Calculated properties

Compound  System  Functional  Remark  Result
fcc Al(111) / Si-terminated fluorite NiSi2(111) junction  bottom-up sequence, lattice matching 13:7 (surface cells), largest strain 0.5%, in-plane rotation of close-packed rows 5° per successive crystal  RPBE  the same calculation in r2SCAN missed its lab check; an idealized interface  work of adhesion between lower Al and upper NiSi$_{2}$ 1.22 J m-2
hcp Ru(0001)/NaCl-type TiN(001)/hcp Ru(0001) double interface enclosing 6 atomic planes of TiN  bottom-up layer order, 16:11:16 surface meshes in the common cell, largest strain 2.1%, in-plane misorientation of close-packed rows 4° between layers 1 and 2 and 4° between layers 2 and 3  PBEsol  the same calculation in r2SCAN missed its lab check; an idealized interface; a lower structure may exist  work of adhesion W$_{ad}$ of the interface between TiN and the top Ru layer 2.31 J m-2
hcp Ru(0001) / 3 atomic planes of N-terminated rock-salt TiN(111) / CsCl-type RuAl(110) junction  bottom-up layer order, 12:10:6 surface meshes in the common cell, largest strain 3.8%, in-plane misorientation of close-packed rows 27° between layers 1 and 2 and 21° between layers 2 and 3  r²SCAN  this method missed its lab check; an idealized interface; it has moments that may be an artifact  work of adhesion W$_{ad}$ between the bottom Ru layer and the TiN 3.77 J m-2; work of adhesion between TiN and upper RuAl 3.43 J m-2
bcc Mo(110) / Mo-terminated A15 Mo3Al(001) junction  bottom-up layer order, 14:4 surface-cell ratio, up to 2.3% applied strain, close-packed rows parallel  RPBE  the same calculation in r2SCAN missed its lab check; an idealized interface; a lower structure may exist  work of adhesion between lower Mo and upper Mo$_{3}$Al 3.98 J m-2
Cu/TiN/Cu trilayer of fcc Cu(111) and rock-salt TiN(001), the TiN being 4 atomic planes thick  layers named in order from the bottom, domain matching 5:3:5 in surface cells, strain within 2.3%, close-packed rows offset in azimuth by 14° then 14° relative to the preceding layer, one lead twinned relative to the other  RPBE  the same calculation in r2SCAN missed its lab check; an idealized interface  work of adhesion W$_{ad}$ of the interface between TiN and the top Cu layer 0.74 J m-2
the CsCl-type RuAl(110) / C11b MoSi2(110) junction  listed from the bottom up, matched at 11:8 surface cells, strained by up to 2.1%, each crystal's close-packed rows turned from the last one's by 13°  RPBE  the same calculation in r2SCAN missed its lab check; an idealized interface  work of adhesion of MoSi$_{2}$ on RuAl 3.13 J m-2
hcp Ru(0001) / C40 VSi2(0001) junction  bottom-up layer order, 3:1 surface-cell ratio, up to 1.7% applied strain, close-packed rows parallel  r²SCAN  this method missed its lab check; an idealized interface  work of adhesion between lower Ru and upper VSi$_{2}$ 4.86 J m-2
fcc Ir(111) / δ-Ni2Si(010) junction  bottom-up sequence, lattice matching 11:2 (surface cells), largest strain 2%, in-plane rotation of close-packed rows 1° per successive crystal  r²SCAN  this method missed its lab check; an idealized interface  work of adhesion between lower Ir and upper Ni$_{2}$Si 4.27 J m-2
stack of Ti-terminated rock-salt TiN(111) (bottom) and fcc Rh(111) (top)  bottom-up sequence, lattice matching 7:9 (surface cells), largest strain 0.9%, in-plane rotation of close-packed rows 19° per successive crystal  PBEsol  the same calculation in r2SCAN missed its lab check; an idealized interface  work of adhesion between TiN (bottom) and Rh (top) 5.68 J m-2
MnP-type NiSi(010) / CsCl-type IrAl(110) junction  bottom-up sequence, lattice matching 4:9 (surface cells), largest strain 1.9%, in-plane rotation of close-packed rows 9° per successive crystal  RPBE  the same calculation in r2SCAN missed its lab check; an idealized interface  work of adhesion of IrAl on NiSi 2.55 J m-2
the rock-salt TiN(001) / bcc W(110) junction  listed from the bottom up, matched at 12:15 surface cells, strained by up to 1.7%, each crystal's close-packed rows turned from the last one's by 8°  PBEsol  the same calculation in r2SCAN missed its lab check; an idealized interface  work of adhesion between TiN (bottom) and W (top) 2.62 J m-2
the C11b WSi2(110) / 4 atomic planes of hcp Ru(0001) / C11b WSi2(110) junction  listed from the bottom up, matched at 1:3:1 surface cells, strained by up to 2.5%, close-packed rows parallel  PBEsol  the same calculation in r2SCAN missed its lab check; an idealized interface; a lower structure may exist  work of adhesion of the interface between Ru and the upper WSi$_{2}$ 5.12 J m-2